cubic strontium titanium trioxide was studied in DFT-r2SCAN, where its compression modulus equals 190 GPa. In the lab, it shows a bulk modulus of 183 GPa (cubic, polycrystal, 293 K, isotropic average from single-crystal data).